r2SCAN+rVV10 run on zinc- and vanadium-codoped wurtzite AlN, with 16.7% and 8.33% of cation sites occupied, respectively, fully relaxed, single Al36Zn8V4N48 SQS finished: effective coordination number of Al = 3.9, mean bond length of Al = 1.887 Å, effective coordination number of Zn = 3.9, mean bond length of Zn = 2.011 Å, effective coordination number of V = 3.9, mean bond length of V = 1.818 Å
r2SCAN+rVV10 run on AlN:Li,V (16.7 and 16.7 cat%, respectively), layered hexagonal structure with the layers fixed flat, fully relaxed, single Al32Li8V8N48 SQS (remark: an electronic state is unsure) finished: effective coordination number of Al = 4.5, mean bond length of Al = 1.933 Å, effective coordination number of Li = 4.8, mean bond length of Li = 2.047 Å, effective coordination number of V = 4.3, mean bond length of V = 1.879 Å
r2SCAN+rVV10 run on cation–anion co-doped tetragonal ZrO2 (P42/nmc) with Al on 6.25% of cation sites and F on 3.12% of anion sites, fully relaxed, single Zr30Al2O62F2 SQS finished: effective coordination number of Al = 4.5, mean bond length of Al = 1.850 Å, effective coordination number of Zr = 6.5, mean bond length of Zr = 2.143 Å, effective coordination number of O = 3.2, mean bond length of O = 2.118 Å
r2SCAN+rVV10 run on zinc blende AlN with Mg on 4.17% of the cation sites and Si on 4.17% of the cation sites, stress-free, one quasi-random Al44Mg2Si2N48 cell finished: effective coordination number of Al = 4.0, mean bond length of Al = 1.890 Å, effective coordination number of Si = 4.0, mean bond length of Si = 1.774 Å, effective coordination number of Mg = 4.0, mean bond length of Mg = 2.022 Å
r2SCAN+rVV10 run on polar orthorhombic (Pca21) HfO2 with Al on 6.25% of the cation sites and Ta on 6.25% of the cation sites, (001) film at 0% biaxial strain, one quasi-random Hf28Al2Ta2O64 cell finished: effective coordination number of Al = 5.7, mean bond length of Al = 1.960 Å, effective coordination number of Hf = 6.7, mean bond length of Hf = 2.124 Å, effective coordination number of Ta = 6.6, mean bond length of Ta = 2.037 Å
r2SCAN+rVV10 run on zinc- and hafnium-codoped wurtzite Al0.67Sc0.33N, with 8.33% and 8.33% of cation sites occupied, respectively, fully relaxed, single Al24Sc16Hf4Zn4N48 SQS finished: effective coordination number of Al = 3.9, mean bond length of Al = 1.906 Å, effective coordination number of Sc = 4.0, mean bond length of Sc = 2.085 Å, effective coordination number of Hf = 4.0, mean bond length of Hf = 2.055 Å
r2SCAN+rVV10 run on polar orthorhombic HfO2 whose cation sites are 6.25% Al and 3.12% Ti, with 1.56% of the O sites vacant to compensate, fully relaxed, single Hf29Al2TiO63 SQS finished: effective coordination number of Al = 5.1, mean bond length of Al = 1.913 Å, effective coordination number of Hf = 6.6, mean bond length of Hf = 2.122 Å, effective coordination number of Ti = 5.5, mean bond length of Ti = 1.951 Å
r2SCAN+rVV10 run on Sc-substituted wurtzite AlN (50% cation-site substitution), (0001) film, +2% biaxial strain, one Al24Sc24N48 SQS finished: effective coordination number of Al = 4.0, mean bond length of Al = 1.932 Å, effective coordination number of Sc = 4.5, mean bond length of Sc = 2.127 Å, effective coordination number of N = 4.0, mean bond length of N = 2.010 Å
r2SCAN+rVV10 run on Al:ZrO2 in the antipolar Pbca phase, 6.25 cation% Al, with compensating V_O on 1.56% of O sites, on a (111) polar-phase template at -3% epitaxial strain, in its own energetically favored orientation, one Zr30Al2O63 quasirandom configuration finished: effective coordination number of Al = 5.1, mean bond length of Al = 1.903 Å, effective coordination number of Zr = 6.7, mean bond length of Zr = 2.127 Å, effective coordination number of O = 3.3, mean bond length of O = 2.108 Å
r2SCAN+rVV10 run on planar-constrained layered hexagonal phase of AlN with 4.17% of the cations replaced by Be and 4.17% of the anions by O, fully relaxed, single Al46Be2N46O2 SQS finished: effective coordination number of Al = 4.7, mean bond length of Al = 1.940 Å, effective coordination number of Be = 3.0, mean bond length of Be = 1.792 Å, effective coordination number of N = 4.7, mean bond length of N = 1.935 Å
r2SCAN+rVV10 run on wurtzite Al0.75Sc0.25N with Si on 12.5% of the cation sites and compensating vacancies on 4.17% of the cation sites, stress-free, one quasi-random Al28Sc12Si6N48 cell finished: effective coordination number of Al = 3.9, mean bond length of Al = 1.893 Å, effective coordination number of Si = 3.9, mean bond length of Si = 1.764 Å, effective coordination number of Sc = 4.1, mean bond length of Sc = 2.087 Å
r2SCAN+rVV10 run on wurtzite Al0.75Sc0.25N with zirconium substituted on 6.25% of cation sites and a compensating cation-vacancy concentration of 2.08% of cation sites, (0001) film, 0% biaxial strain, one Al32Sc12Zr3N48 SQS finished: effective coordination number of Al = 4.0, mean bond length of Al = 1.902 Å, effective coordination number of Sc = 4.0, mean bond length of Sc = 2.086 Å, effective coordination number of Zr = 4.5, mean bond length of Zr = 2.104 Å
r2SCAN+rVV10 run on zinc- and zirconium-codoped wurtzite AlN, with 8.33% and 8.33% of cation sites occupied, respectively, (0001) film, +3% biaxial strain, one Al40Zn4Zr4N48 SQS finished: effective coordination number of Al = 4.0, mean bond length of Al = 1.921 Å, effective coordination number of Zn = 4.0, mean bond length of Zn = 2.071 Å, effective coordination number of Zr = 4.1, mean bond length of Zr = 2.084 Å
r2SCAN+rVV10 run on wurtzite Al0.67Sc0.33N with Ga on 16.7% of the cation sites, (0001) film at -2% biaxial strain, one quasi-random Al24Sc16Ga8N48 cell finished: effective coordination number of Al = 4.0, mean bond length of Al = 1.891 Å, effective coordination number of Sc = 4.0, mean bond length of Sc = 2.058 Å, effective coordination number of Ga = 4.0, mean bond length of Ga = 1.949 Å
r2SCAN+rVV10 run on Al0.67Sc0.33N:Y (2.08 cat%), layered hexagonal structure with the layers fixed flat, fully relaxed, single Al31Sc16YN48 SQS finished: effective coordination number of Al = 4.6, mean bond length of Al = 1.980 Å, effective coordination number of Sc = 4.8, mean bond length of Sc = 2.112 Å, effective coordination number of Y = 4.9, mean bond length of Y = 2.217 Å
r2SCAN+rVV10 run on In-doped rocksalt AlN with 41.7% of the cation sites substituted, fully relaxed, single Al28In20N48 SQS finished: effective coordination number of Al = 5.3, mean bond length of Al = 2.059 Å, effective coordination number of In = 5.8, mean bond length of In = 2.243 Å, effective coordination number of N = 5.2, mean bond length of N = 2.119 Å